Computed values

Formula; Case; Theory; Remark; Result
bare Ru(0001); "band of the Ru-O stretch of O bonded to Mo and Ru (the lower in wavenumber of 2 such; one mode per cell) at the reacting site after the step MoO2Cl2 → MoO2Cl* + Cl*, 1.0 nm² cell"; rev-vdW-DF2; "not checked against measurements; the product may have lower forms"; infrared intensity (per cell, field normal to the surface) 0.1 km/mol
clean C54-TiSi2(001); "surface Ti atom (bonded to 8 Si, and to N of the adsorbate; level with the adsorbate-free surface's top heavy atom) beside intact adsorbed pyridine, adsorption density 0.64 nm⁻²"; RPBE ΔSCF on r2SCAN+rVV10 geometries; "its lab check passed, but had no case like this; the thin slab distorts; the surface is metastable, as it has a lower form; its calibration, in a metal, may not carry over"; core-level Ti 2p3/2 binding energy (from the Fermi level, calibrated to one measured line) 453.94 eV
CH3C(O)NCH* + O* -> CH3C(O)NC* + OH* on Co (0001); -; RPBE//rev-vdW-DF2; not checked against measurements; reaction energy (each species adsorbed separately) -0.20 eV
silicon-rich amorphous SiN:H network in which H makes up 13% of the atoms (Si52N56H16 cell); reaction Si-N + H2O → Si-OH + H-N of one molecule with one Si-N bond, at one 1.75 Å bond picked for a low transition state, with the attacked Si bonded to 3 N and 1 Si, and the leaving N to 1 H and 2 Si at angles of 109° and 123° to the bond; r2SCAN+rVV10; "the glass is a bond-switching model; the attacked bond doesn't fully break"; "zero-point correction to the transition-state energy (relative to the free gas and the empty glass) 0.01 eV; zero-point correction to the reaction energy (from the free gas and the empty glass) 0.15 eV"
freestanding (001)-oriented HfO2 thin film 8 cation layers thick, cut from the ferroelectric orthorhombic Pca2_1 phase; P along c, adsorption of 1 OH⁻ on the P+ surface and 1 H⁺ on the P− surface per 26 Å²; HSE06 on r2SCAN+rVV10 geometries; "this method missed its lab check; sensitive to the arrangement of H; the k-mesh can miss a band edge"; "ionisation energy (from the bulk band edge, polarization's positive face) 7.76 eV; ionisation energy (from the bulk band edge, polarization's negative face) 7.35 eV"
clean W(110) surface; "reaction Hf(OiPr)4 → Hf(OiPr)3* + OiPr* (Hf(OiPr)4 = tetraisopropoxohafnium) at a full inhibitor layer of aniline (bound by aniline → C6H6N* + ½ H2; 2.0 per nm²), less one molecule per cell,, cell footprint 1.48 nm²"; optB88-vdW//r2SCAN+rVV10; not checked against measurements; reaction energy (from the separated reactants to the adsorbed products) -2.55 eV
elementary step CH3CHCHCH2* + * → CH2CHCHCH2* + H* on Ir(111); -; r2SCAN+rVV10//rev-vdW-DF2; the same calculation in rev-vdW-DF2 missed its lab check; activation barrier from the adsorbed reactant 0.55 eV
interstitial F in the subsurface of Ni/Si-terminated NiSi(111); axes b < a < c, the most weakly bound atom of an adsorbed layer of 10.4 F atoms/nm² (8 per cell), with the others left on the surface, most stable site up to 2.15 Å deep; rev-vdW-DF2; metastable, as a structure with another adatom moved lies lower; "vibrational frequency of F in the fixed host (lowest of three modes) 151 cm⁻¹; vibrational frequency of F in the fixed host (middle of three modes) 320 cm⁻¹; vibrational frequency of F in the fixed host (highest of three modes) 472 cm⁻¹"
tetragonal magnesium fluoride; B substituting for Mg (B(Mg)); r²SCAN; -; "Bader charge of the B atom (defect charge +1) 2.53 e; Bader charge of the B atom (defect charge 0) 1.77 e; Bader charge of the B atom (defect charge -1) 0.99 e"
AlH2Cp adsorbed on Al-terminated θ-CuAl2(001); -; optB88-vdW//rev-vdW-DF2; the same calculation in rev-vdW-DF2 missed its lab check; "formation energy (against AlH2Cp(g)) -1.76 eV; formation energy (against Al(s), CH4(g) and H2(g)) 4.64 eV"
bare RuAl(110); "surface Ru atom (bonded to H, 6 Al and 4 Ru, and to S of the adsorbate; 0.2 Å above the adsorbate-free surface's top heavy atom) beside reacted MeSH (split into CH3S (on Ru) and H (on Ru)), coverage 1.00 per nm²"; r2SCAN+rVV10; other products may be lower; "bond length Ru-H 1.78 Å; shortest bond length Ru-Al 2.61 Å; longest bond length Ru-Al 2.74 Å; shortest bond length Ru-Ru 2.95 Å; longest bond length Ru-Ru 3.11 Å; bond length Ru-S (to the adsorbate) 2.31 Å"
gaseous AlCl2(SMe)⁺; doublet, cation of: dichloro(methanethiolato)aluminium; ωB97X-D3(BJ); -; "zero-point energy 1.139 eV; lowest harmonic wavenumber 20 cm-1; highest harmonic wavenumber 3204 cm-1"